r²SCAN predicts that LiNaTaNbSe6 (space group Cm) (1 + 1 superlattice) has a mean distance from Ta to its 4 nearest neighbours of 2.409 Å and a mean distance from Nb to its 4 nearest neighbours of 2.417 Å.